Relaxed structures from a DFT study of these cases:
- a 2-atom Ni cluster on α-cristobalite SiO2(101) with 2.4 OSiMe3 and 2.4 OH per nm²
- a single Ni adatom on α-cristobalite SiO2(101) with 2.4 OSiMe3 and 2.4 OH per nm²
- a 3-atom Ni cluster on α-cristobalite SiO2(101) with 2.4 OSiMe3 and 2.4 OH per nm²
- a 4-atom Ni cluster on α-cristobalite SiO2(101) with 2.4 OSiMe3 and 2.4 OH per nm²
- a 5-atom Ni cluster on α-cristobalite SiO2(101) with 2.4 OSiMe3 and 2.4 OH per nm²
- a 6-atom Ni cluster on α-cristobalite SiO2(101) with 2.4 OSiMe3 and 2.4 OH per nm²

They can include metastable forms and reference structures, such as a clean host or a free molecule. Learned potentials proposed many of the starting structures, and made any amorphous part.

A slab (C12H48Ni4O64Si36, net moment 2 μB), relaxed in r2SCAN+rVV10 with the first 40 atoms held:
164
Lattice="12.8567 0 0 -2.0524 12.6918 0 0 0 30.6" pbc="T T F"
H 7.08 2.814 2
H 3.353 5.987 2
H -0.375 9.16 2
H 8.755 12.333 2
H 1.73 0.184 2.474
H 10.859 3.357 2.474
H 7.132 6.53 2.474
H 3.405 9.703 2.474
O 5.86 1.102 3.332
O 2.133 4.275 3.332
O 11.262 7.448 3.332
O 7.535 10.621 3.332
Si 6.589 2.542 3.355
Si 2.862 5.715 3.355
Si -0.866 8.888 3.355
Si 8.264 12.061 3.355
Si 2.254 0.294 3.843
O 9.266 0.518 3.774
Si 11.383 3.467 3.843
O 5.539 3.691 3.774
Si 7.656 6.64 3.843
O 1.812 6.864 3.774
Si 3.929 9.813 3.843
O 10.942 10.037 3.774
O 0 2.816 3.898
O 9.129 5.989 3.898
O 5.402 9.162 3.898
O 1.675 12.335 3.898
Si 5.232 0.017 4.345
O 2.383 1.84 4.29
Si 1.505 3.19 4.345
O 11.512 5.013 4.29
Si 10.634 6.363 4.345
O 7.785 8.186 4.29
Si 6.907 9.536 4.345
O 4.058 11.358 4.29
O 7.806 2.577 4.414
O 4.078 5.75 4.414
O 0.351 8.923 4.414
O 9.48 12.096 4.414
Si 9.104 1.726 4.835
Si 1.647 8.067 4.84
Si 10.778 11.238 4.847
O 10.414 2.669 4.865
Si 5.375 4.889 4.853
O 6.68 5.845 4.865
O 2.955 9.016 4.867
O -0.772 12.189 4.867
O 5.277 0.647 5.831
O 1.56 3.808 5.843
O 10.713 6.959 5.842
O 6.9 10.148 5.856
O 8.877 1.143 6.315
O 5.175 4.288 6.338
O 1.417 7.477 6.321
O 10.568 10.651 6.337
O 0.463 1.901 7.245
O 2.12 11.427 7.232
Si 4.826 0.212 7.315
Si 1.101 3.383 7.33
O 9.558 5.078 7.268
Si 10.23 6.541 7.325
O 5.833 8.253 7.303
Si 6.482 9.729 7.363
O 11.078 0.612 7.67
O 3.6 6.923 7.698
O -0.114 10.117 7.744
Si 9.582 1.21 7.76
O 7.335 3.744 7.778
Si 5.837 4.335 7.817
Si 2.108 7.519 7.777
O 9.137 7.629 7.796
Si -1.618 10.695 7.806
O 3.715 1.246 7.868
O -0.012 4.415 7.881
O 5.388 10.738 8.011
O 6.094 0.263 8.309
Si 12.547 0.91 8.265
Si 8.816 4.114 8.349
Si 5.068 7.233 8.307
O 7.77 9.788 8.339
Si 1.383 10.424 8.272
O 9.645 2.704 8.37
O 2.342 3.42 8.365
O 5.886 5.849 8.376
O 11.468 6.583 8.366
O 2.196 9.033 8.353
O -1.55 12.209 8.383
O 8.72 0.26 8.729
O 4.935 3.419 8.802
O 1.219 6.617 8.769
Si 9.018 8.875 8.806
O 10.357 9.781 8.8
Si 3.594 2.525 8.855
Si -0.116 5.708 8.851
Si 5.3 12.11 8.869
O 12.493 1.53 9.764
O 8.76 4.774 9.799
O 4.992 7.827 9.813
O 1.401 11.046 9.771
H 12.102 2.402 9.884
H 4.577 8.685 9.941
H 0.999 11.911 9.897
H 7.835 2.183 10.199
O 3.37 1.975 10.348
O 8.785 8.278 10.292
O -0.277 5.223 10.378
O 5.116 11.861 10.456
H 6.125 2.068 10.677
H 0.151 8.345 10.865
C 7.154 1.971 11.025
H 9.997 0.344 11.128
Ni 7.345 4.411 11.105
Ni 8.804 6.204 11.113
H 11.318 7.88 11.066
H 6.431 10.045 11.328
H 2.407 6.267 11.352
H 9.485 11.076 11.395
C -0.549 7.822 11.524
H 1.012 3.362 11.579
Si 7.573 0.256 11.66
Si -0.021 6.059 11.805
Si 2.928 1.836 11.925
H 7.334 2.675 11.881
H 6.148 5.144 11.897
Si 8.535 8.834 11.882
H 10.736 9.968 11.948
C 9.392 0.251 12.033
H 6.129 8.438 12.009
H -0.002 12.236 11.987
H 0.475 1.76 12.069
C 6.76 9.327 12.081
C 9.702 10.274 12.105
H 1.759 12.179 12.059
C 1.236 2.522 12.238
C 1.795 6.059 12.234
C 2.935 0.039 12.399
H 4.127 3.869 12.53
H -0.58 8.368 12.47
H 7.648 12.042 12.562
H 9.622 1.108 12.674
H 2.13 5.117 12.668
H 10.767 5.12 12.787
C 8.86 7.288 12.82
H 5.175 2.366 12.856
C 4.165 2.823 12.946
Ni 7.481 5.808 12.995
H 2.003 6.845 12.965
Ni 5.808 4.175 13.14
C 11.813 5.203 13.098
H 6.608 9.774 13.068
H 9.62 10.691 13.112
H 3.503 12.634 13.098
H 9.877 7.157 13.2
C 4.578 12.496 13.194
H 1.157 2.867 13.271
H -0.674 4.194 13.283
H 4.756 11.448 13.446
H 0.821 12.631 13.487
H 8.2 7.294 13.743
H 6.976 0.413 14.033
H 3.855 2.837 13.996
H 11.834 5.746 14.047
H 6.77 4.941 14.172

A slab (C12H48Ni4O64Si36, net moment 2 μB), relaxed in r2SCAN+rVV10 with the first 40 atoms held:
164
Lattice="12.8567 0 0 -2.0524 12.6918 0 0 0 30.6" pbc="T T F"
H 7.08 2.814 2
H 3.353 5.987 2
H -0.375 9.16 2
H 8.755 12.333 2
H 1.73 0.184 2.474
H 10.859 3.357 2.474
H 7.132 6.53 2.474
H 3.405 9.703 2.474
O 5.86 1.102 3.332
O 2.133 4.275 3.332
O 11.262 7.448 3.332
O 7.535 10.621 3.332
Si 6.589 2.542 3.355
Si 2.862 5.715 3.355
Si -0.866 8.888 3.355
Si 8.264 12.061 3.355
Si 2.254 0.294 3.843
O 9.266 0.518 3.774
Si 11.383 3.467 3.843
O 5.539 3.691 3.774
Si 7.656 6.64 3.843
O 1.812 6.864 3.774
Si 3.929 9.813 3.843
O 10.942 10.037 3.774
O 0 2.816 3.898
O 9.129 5.989 3.898
O 5.402 9.162 3.898
O 1.675 12.335 3.898
Si 5.232 0.017 4.345
O 2.383 1.84 4.29
Si 1.505 3.19 4.345
O 11.512 5.013 4.29
Si 10.634 6.363 4.345
O 7.785 8.186 4.29
Si 6.907 9.536 4.345
O 4.058 11.358 4.29
O 7.806 2.577 4.414
O 4.078 5.75 4.414
O 0.351 8.923 4.414
O 9.48 12.096 4.414
Si 9.103 1.722 4.84
Si 5.374 4.884 4.845
Si 1.646 8.071 4.832
O 10.41 2.672 4.866
O 6.677 5.844 4.867
O 2.958 9.014 4.867
Si 10.778 11.235 4.854
O -0.774 12.189 4.864
O 1.528 3.807 5.845
O 10.677 6.979 5.842
O 6.988 10.177 5.834
O 5.255 0.622 5.851
O 8.882 1.146 6.326
O 5.182 4.223 6.303
O 1.387 7.488 6.306
O 10.587 10.639 6.342
O 5.864 8.265 7.162
O 0.523 1.855 7.266
Si 1.131 3.35 7.345
O 9.612 5.05 7.254
Si 10.265 6.533 7.335
Si 6.546 9.723 7.317
O 2.123 11.419 7.289
Si 4.849 0.198 7.36
O 11.101 0.607 7.647
O 3.619 6.941 7.569
O 7.368 3.733 7.742
Si 2.118 7.51 7.737
Si 9.596 1.161 7.772
Si 5.859 4.308 7.77
O -0.104 10.097 7.78
Si -1.616 10.662 7.824
O 9.158 7.534 7.941
O 5.421 10.717 7.905
O 3.775 1.231 7.986
O -0.002 4.329 7.964
Si 5.1 7.227 8.117
O 5.935 5.866 8.188
O 6.145 0.217 8.323
Si 12.566 0.884 8.276
O 2.41 3.432 8.32
Si 8.852 4.056 8.274
O 11.539 6.549 8.322
Si 1.391 10.403 8.318
O 9.65 2.66 8.399
O 2.202 9.001 8.361
O 7.777 9.705 8.352
O -1.56 12.172 8.408
O 8.751 0.205 8.745
O 1.294 6.538 8.706
O 4.988 3.438 8.796
O 10.362 9.734 8.802
Si 3.639 2.561 8.909
Si -0.064 5.678 8.859
Si 9.024 8.831 8.914
Si 5.34 12.026 8.852
O 5.038 7.778 9.668
O 12.483 1.506 9.77
O 8.845 4.741 9.774
H 8.833 5.716 9.841
O 1.427 10.979 9.834
H 12.14 2.397 9.888
H 4.778 8.68 9.889
H 1.047 11.845 10.008
H 7.445 1.918 10.43
O 3.371 2.155 10.429
O -0.213 5.338 10.424
O 8.787 8.325 10.405
H 0.102 8.443 10.434
O 5.177 11.571 10.387
H 5.823 1.602 11.018
Ni 5.598 6.347 10.982
Ni 7.337 4.904 11.145
H 2.519 7.261 11.101
H 11.412 8.025 11.165
H 9.861 0.301 11.316
C 6.878 1.547 11.29
H 2.625 5.517 11.268
C -0.367 8.027 11.33
Si 0.304 6.33 11.684
C 2.167 6.413 11.695
H 9.464 10.816 11.741
Si 5.41 12.535 11.745
H 0.955 3.503 11.757
H 6.286 9.506 11.924
H 0.571 1.797 11.963
Si 3.003 2.127 12.042
H 7.051 2.265 12.099
Si 8.576 8.498 12.06
H -0.145 8.714 12.151
H 0.369 12.431 12.221
H 2.123 12.644 12.199
C 7.215 12.645 12.164
C 1.229 2.598 12.301
H 10.706 9.744 12.366
C 9.648 9.995 12.438
Ni 5.605 4.763 12.547
Ni 7.176 6.707 12.535
H 7.617 11.69 12.497
C 3.243 0.364 12.583
H 10.086 6.581 12.608
H 3.892 4.351 12.656
H 2.567 6.53 12.705
C 6.839 8.935 12.673
H 5.186 3.021 12.846
H 3.588 11.201 12.774
H 9.405 0.67 12.98
C 4.111 3.297 13.004
H 6.134 8.095 12.967
H 11.639 4.968 13.11
C 9.27 7.091 13.119
C 4.468 11.734 13.138
C -0.346 5.603 13.273
H 1.038 2.769 13.363
H 9.463 10.367 13.45
H 8.59 6.242 13.459
H 6.945 9.551 13.573
H 3.263 0.271 13.671
H 5.096 11.012 13.661
H 0.419 5 13.765
H 4.132 12.475 13.867
H -0.637 6.395 13.966
H 9.659 7.522 14.049
H 3.881 3.233 14.072

A slab (C12H48Ni4O64Si36, net moment 2 μB), relaxed in PBEsol with the first 40 atoms held:
164
Lattice="12.8567 0 0 -2.0524 12.6918 0 0 0 30.6" pbc="T T F"
H 7.08 2.814 2
H 3.353 5.987 2
H -0.375 9.16 2
H 8.755 12.333 2
H 1.73 0.184 2.474
H 10.859 3.357 2.474
H 7.132 6.53 2.474
H 3.405 9.703 2.474
O 5.86 1.102 3.332
O 2.133 4.275 3.332
O 11.262 7.448 3.332
O 7.535 10.621 3.332
Si 6.589 2.542 3.355
Si 2.862 5.715 3.355
Si -0.866 8.888 3.355
Si 8.264 12.061 3.355
Si 2.254 0.294 3.843
O 9.266 0.518 3.774
Si 11.383 3.467 3.843
O 5.539 3.691 3.774
Si 7.656 6.64 3.843
O 1.812 6.864 3.774
Si 3.929 9.813 3.843
O 10.942 10.037 3.774
O 0 2.816 3.898
O 9.129 5.989 3.898
O 5.402 9.162 3.898
O 1.675 12.335 3.898
Si 5.232 0.017 4.345
O 2.383 1.84 4.29
Si 1.505 3.19 4.345
O 11.512 5.013 4.29
Si 10.634 6.363 4.345
O 7.785 8.186 4.29
Si 6.907 9.536 4.345
O 4.058 11.358 4.29
O 7.806 2.577 4.414
O 4.078 5.75 4.414
O 0.351 8.923 4.414
O 9.48 12.096 4.414
Si 1.649 8.07 4.844
Si 9.104 1.718 4.854
O 10.415 2.672 4.884
Si 5.377 4.883 4.856
O 6.683 5.846 4.884
O 2.965 9.014 4.883
Si 10.779 11.234 4.865
O -0.768 12.19 4.881
O 7.007 10.172 5.842
O 5.262 0.622 5.862
O 1.52 3.795 5.864
O 10.661 6.976 5.856
O 8.868 1.135 6.346
O 5.176 4.224 6.322
O 1.385 7.496 6.33
O 10.575 10.641 6.362
O 5.925 8.227 7.182
O 0.514 1.843 7.298
O 9.654 5.026 7.293
Si 6.581 9.703 7.333
O 2.146 11.385 7.277
Si 4.864 0.171 7.374
Si 1.143 3.335 7.379
Si 10.289 6.522 7.369
O 3.641 6.966 7.566
O 11.093 0.569 7.654
O 7.386 3.732 7.736
Si 9.587 1.137 7.799
Si 5.865 4.288 7.793
Si 2.133 7.522 7.761
O -0.1 10.092 7.775
Si -1.614 10.66 7.846
O 5.435 10.685 7.915
O 3.77 1.175 8.028
O 0.023 4.313 8.043
O 9.176 7.498 8.028
Si 5.117 7.225 8.15
Si 12.548 0.872 8.312
O 2.438 3.404 8.345
Si 8.867 4.039 8.309
O 5.921 5.839 8.26
O 11.592 6.566 8.326
Si 1.39 10.409 8.336
O 6.158 0.193 8.351
O 9.662 2.636 8.439
O 2.203 9.004 8.419
O 7.81 9.704 8.379
O -1.558 12.165 8.457
O 1.347 6.527 8.749
O 8.753 0.185 8.802
O 5.024 3.379 8.82
O 10.391 9.718 8.844
Si 3.658 2.518 8.949
Si -0.03 5.689 8.913
Si 5.345 11.985 8.887
Si 9.044 8.823 8.979
O 5.046 7.795 9.703
O 12.432 1.496 9.809
O 8.861 4.705 9.822
O 1.401 11.023 9.844
H 12.078 2.398 9.889
H 8.721 5.691 9.891
H 4.887 8.735 9.904
H 1.05 11.923 9.959
O 5.156 11.461 10.403
O 3.399 2.11 10.479
O -0.201 5.401 10.494
O 8.788 8.374 10.492
H 0.059 8.562 10.564
H 7.347 1.811 10.762
Ni 5.723 6.401 10.949
H 5.685 1.409 11.221
Ni 7.367 4.876 11.168
H 2.5 7.422 11.158
H 2.679 5.672 11.326
H 11.367 8.077 11.287
C -0.403 8.096 11.45
H 9.73 0.111 11.619
C 6.731 1.341 11.55
H 0.964 3.612 11.721
Si 0.318 6.409 11.756
C 2.177 6.556 11.754
H 0.571 1.885 11.88
Si 5.265 12.3 11.867
Si 2.995 2.208 12.098
H 6.236 9.349 12.113
H 9.385 10.804 12.06
Si 8.586 8.431 12.166
C 1.214 2.69 12.268
H -0.19 8.757 12.306
H 0.443 12.484 12.34
H 6.854 1.971 12.448
C 7.038 12.392 12.416
Ni 5.569 4.793 12.49
H 10.695 9.71 12.549
H 3.879 4.488 12.592
H 10.111 6.469 12.599
Ni 7.23 6.64 12.599
H 3.295 10.987 12.635
H 4.219 0.105 12.671
C 9.621 9.916 12.666
H 7.438 11.414 12.713
C 3.202 0.499 12.804
H 2.567 6.688 12.776
C 6.837 8.767 12.828
H 5.188 3.118 12.874
C 4.096 3.435 13.002
C 9.286 6.956 13.136
H 6.14 7.881 13.102
C 4.234 11.339 13.088
H 9.17 0.376 13.284
H 0.969 2.84 13.332
H 11.634 5.108 13.251
C -0.276 5.658 13.358
H 8.607 6.063 13.438
H 4.786 10.458 13.453
H 9.438 10.169 13.724
H 0.475 4.965 13.766
H 6.94 9.352 13.76
H 2.984 0.511 13.885
H 3.98 11.957 13.963
H 3.846 3.423 14.079
H -0.432 6.456 14.103
H 9.677 7.348 14.093

A slab (C12H48Ni4O64Si36, net moment 2 μB), relaxed in rev-vdW-DF2 with the first 40 atoms held:
164
Lattice="12.8567 0 0 -2.0524 12.6918 0 0 0 30.6" pbc="T T F"
H 7.08 2.814 2
H 3.353 5.987 2
H -0.375 9.16 2
H 8.755 12.333 2
H 1.73 0.184 2.474
H 10.859 3.357 2.474
H 7.132 6.53 2.474
H 3.405 9.703 2.474
O 5.86 1.102 3.332
O 2.133 4.275 3.332
O 11.262 7.448 3.332
O 7.535 10.621 3.332
Si 6.589 2.542 3.355
Si 2.862 5.715 3.355
Si -0.866 8.888 3.355
Si 8.264 12.061 3.355
Si 2.254 0.294 3.843
O 9.266 0.518 3.774
Si 11.383 3.467 3.843
O 5.539 3.691 3.774
Si 7.656 6.64 3.843
O 1.812 6.864 3.774
Si 3.929 9.813 3.843
O 10.942 10.037 3.774
O 0 2.816 3.898
O 9.129 5.989 3.898
O 5.402 9.162 3.898
O 1.675 12.335 3.898
Si 5.232 0.017 4.345
O 2.383 1.84 4.29
Si 1.505 3.19 4.345
O 11.512 5.013 4.29
Si 10.634 6.363 4.345
O 7.785 8.186 4.29
Si 6.907 9.536 4.345
O 4.058 11.358 4.29
O 7.806 2.577 4.414
O 4.078 5.75 4.414
O 0.351 8.923 4.414
O 9.48 12.096 4.414
Si 1.649 8.068 4.85
Si 9.104 1.717 4.858
O 10.418 2.672 4.894
Si 5.377 4.88 4.866
O 6.685 5.845 4.893
O 2.966 9.015 4.893
Si 10.779 11.232 4.872
O -0.766 12.19 4.891
O 6.992 10.179 5.846
O 5.253 0.633 5.862
O 1.517 3.815 5.858
O 10.676 6.986 5.854
O 8.858 1.127 6.347
O 5.181 4.21 6.332
O 1.384 7.474 6.33
O 10.575 10.624 6.366
O 5.847 8.262 7.184
O 0.482 1.867 7.288
O 9.585 5.055 7.277
Si 6.522 9.734 7.335
O 2.095 11.424 7.295
Si 4.824 0.213 7.377
Si 1.097 3.37 7.368
Si 10.235 6.551 7.354
O 3.616 6.896 7.623
O 11.087 0.539 7.659
Si 9.587 1.137 7.798
O 7.363 3.684 7.809
Si 5.855 4.296 7.815
Si 2.119 7.505 7.773
O -0.112 10.05 7.814
O 9.111 7.561 7.942
Si -1.62 10.652 7.856
O 5.375 10.736 7.894
O 3.729 1.245 7.995
O -0.048 4.356 7.987
O 5.968 5.862 8.233
Si 5.104 7.219 8.168
Si 12.548 0.868 8.305
Si 8.86 4.041 8.319
Si 1.388 10.4 8.348
O 6.109 0.239 8.373
O 9.691 2.649 8.416
O 2.369 3.462 8.368
O 11.494 6.585 8.379
O 2.236 9.008 8.389
O 7.736 9.74 8.41
O -1.525 12.174 8.437
O 8.728 0.212 8.805
O 1.269 6.563 8.764
O 4.961 3.447 8.854
Si -0.1 5.701 8.911
O 10.341 9.749 8.859
Si 5.306 12.024 8.889
Si 3.599 2.567 8.951
Si 8.99 8.845 8.954
O 5.043 7.786 9.725
O 12.429 1.483 9.811
O 8.876 4.716 9.837
H 12.023 2.36 9.918
H 8.927 5.698 9.903
H 4.787 8.703 9.939
O 1.422 10.985 9.873
H 0.998 11.842 10.043
O 8.758 8.305 10.448
O 5.147 11.523 10.421
H 7.301 1.875 10.505
O 3.322 2.132 10.472
O -0.246 5.365 10.489
H 0.131 8.529 10.559
H 5.673 1.508 11.094
Ni 5.619 6.369 11.067
H 2.523 7.302 11.139
Ni 7.365 4.911 11.231
H 11.412 8.064 11.229
H 2.632 5.544 11.281
H 9.768 0.302 11.433
C 6.735 1.483 11.366
C -0.365 8.072 11.429
C 2.179 6.441 11.732
H 9.407 10.874 11.739
H 0.849 3.488 11.751
Si 0.308 6.362 11.754
Si 5.312 12.48 11.816
H 0.486 1.769 11.998
H 6.271 9.509 11.994
Si 2.919 2.126 12.094
Si 8.581 8.529 12.115
H 6.901 2.205 12.183
C 1.132 2.595 12.323
H -0.174 8.732 12.291
H 10.709 9.836 12.339
H 0.247 12.429 12.291
H 2.019 12.612 12.303
C 7.11 12.653 12.287
C 9.639 10.059 12.442
Ni 5.592 4.747 12.619
H 10.086 6.577 12.641
C 3.132 0.358 12.661
H 3.858 4.363 12.668
H 2.597 6.548 12.745
Ni 7.199 6.707 12.654
H 3.461 11.098 12.736
H 7.541 11.718 12.663
C 6.842 8.953 12.751
H 5.092 2.993 13.019
H 9.254 0.718 13.084
C 4.014 3.311 13.073
H 6.146 8.104 13.065
H 11.63 5.037 13.24
C 9.302 7.127 13.174
C 4.338 11.61 13.158
H 0.929 2.788 13.388
C -0.311 5.632 13.365
H 9.474 10.439 13.463
H 8.616 6.301 13.589
H 6.957 9.588 13.646
H 4.953 10.851 13.662
H 3.127 0.287 13.76
H 0.453 4.984 13.816
H 3.989 12.319 13.923
H 3.701 3.303 14.131
H -0.528 6.438 14.083
H 9.747 7.575 14.082

A slab (C12H48Ni4O64Si36, net moment 2 μB), relaxed in PBEsol with the first 40 atoms held:
164
Lattice="12.8567 0 0 -2.0524 12.6918 0 0 0 30.6" pbc="T T F"
H 7.08 2.814 2
H 3.353 5.987 2
H -0.375 9.16 2
H 8.755 12.333 2
H 1.73 0.184 2.474
H 10.859 3.357 2.474
H 7.132 6.53 2.474
H 3.405 9.703 2.474
O 5.86 1.102 3.332
O 2.133 4.275 3.332
O 11.262 7.448 3.332
O 7.535 10.621 3.332
Si 6.589 2.542 3.355
Si 2.862 5.715 3.355
Si -0.866 8.888 3.355
Si 8.264 12.061 3.355
Si 2.254 0.294 3.843
O 9.266 0.518 3.774
Si 11.383 3.467 3.843
O 5.539 3.691 3.774
Si 7.656 6.64 3.843
O 1.812 6.864 3.774
Si 3.929 9.813 3.843
O 10.942 10.037 3.774
O 0 2.816 3.898
O 9.129 5.989 3.898
O 5.402 9.162 3.898
O 1.675 12.335 3.898
Si 5.232 0.017 4.345
O 2.383 1.84 4.29
Si 1.505 3.19 4.345
O 11.512 5.013 4.29
Si 10.634 6.363 4.345
O 7.785 8.186 4.29
Si 6.907 9.536 4.345
O 4.058 11.358 4.29
O 7.806 2.577 4.414
O 4.078 5.75 4.414
O 0.351 8.923 4.414
O 9.48 12.096 4.414
Si 9.107 1.724 4.839
O 10.418 2.674 4.882
Si 5.377 4.888 4.859
O 6.684 5.847 4.882
Si 1.652 8.064 4.852
O 2.958 9.024 4.885
Si 10.781 11.235 4.867
O -0.765 12.19 4.882
O 10.666 7.016 5.836
O 5.311 0.623 5.851
O 1.558 3.812 5.85
O 6.883 10.126 5.872
O 8.876 1.122 6.316
O 5.171 4.267 6.342
O 1.443 7.455 6.337
O 10.594 10.661 6.375
O 9.456 5.163 7.202
O 0.466 1.918 7.284
Si 10.175 6.611 7.33
O 2.075 11.503 7.33
Si 4.839 0.276 7.357
Si 1.103 3.407 7.353
O 5.743 8.343 7.441
Si 6.449 9.797 7.409
O 11.085 0.585 7.68
Si 9.609 1.242 7.751
O 3.732 1.358 7.824
O 7.331 3.703 7.804
Si 5.846 4.355 7.818
O 3.596 6.88 7.815
Si 2.11 7.509 7.813
O -0.029 4.438 7.892
O 9.103 7.679 7.906
O -0.131 10.133 7.88
Si -1.644 10.727 7.878
O 5.407 10.898 7.995
Si 12.537 0.94 8.316
O 9.766 2.779 8.252
Si 8.835 4.107 8.269
O 5.994 5.891 8.308
O 11.434 6.604 8.348
O 2.221 9.049 8.335
Si 1.391 10.429 8.319
O 6.055 0.333 8.422
O 2.338 3.486 8.4
Si 5.068 7.231 8.419
O 7.745 9.863 8.382
O -1.547 12.243 8.453
O 8.702 0.433 8.8
O 1.177 6.657 8.816
Si 3.603 2.586 8.883
O 4.931 3.52 8.865
Si -0.158 5.733 8.864
Si 8.961 8.941 8.921
O 10.323 9.828 8.884
Si 5.317 12.214 8.947
O 12.434 1.581 9.809
O 8.916 4.681 9.788
H 12.124 2.5 9.885
O 1.496 10.966 9.893
O 5.082 7.633 9.975
H 8.268 5.355 10.059
H 1.324 11.904 10.1
O 3.379 1.956 10.348
O -0.362 5.249 10.395
O 8.685 8.449 10.429
H 4.365 8.091 10.524
O 5.216 11.934 10.536
H 8.073 2.418 10.719
H -0.043 8.354 10.756
H 10.283 0.569 11.02
H 11.075 8.004 11.03
H 6.412 2.038 11.23
H 6.714 6.146 11.18
H 5.986 9.507 11.245
Ni 2.485 9.91 11.233
H 2.133 6.591 11.441
C 7.473 1.947 11.511
C -0.772 7.907 11.456
H 0.984 3.41 11.692
H 8.065 11.624 11.685
Si 7.937 0.163 11.788
Si -0.264 6.157 11.807
C 7.745 12.67 11.812
H 4.019 4.589 11.89
Si 7.983 8.148 11.905
H 0.75 1.686 12.045
Si 3.16 2.245 11.983
H 8.269 5.66 11.986
C 7.43 6.374 11.988
C 6.503 9.258 12.224
C 1.356 2.569 12.3
Ni 4.463 9.414 12.254
H 7.632 2.53 12.434
H 5.293 3.46 12.396
C 1.527 6.229 12.356
Ni 2.636 7.938 12.393
H -0.712 8.509 12.377
C 4.221 3.691 12.496
H 4.696 0.368 12.595
H 0.949 12.527 12.611
H 10.489 5.195 12.685
H 1.966 5.27 12.672
H 6.82 10.185 12.726
H 10.188 0.331 12.781
C 3.672 0.678 12.855
H 6.88 6.218 12.932
H 5.857 8.614 12.928
C 11.526 5.272 13.05
H 9.65 9.526 13.132
H 11.898 4.249 13.221
H 4.452 11.39 13.242
H 1.549 6.952 13.26
H 10.035 7.793 13.281
C 9.213 8.523 13.252
H 1.193 2.812 13.364
Ni 2.64 9.943 13.428
C 5.157 12.256 13.406
H 4.03 3.953 13.55
H 6.643 0.366 13.908
H 3.632 0.82 13.948
H 11.517 5.798 14.017
H 5.936 11.91 14.103
H 8.696 8.493 14.226
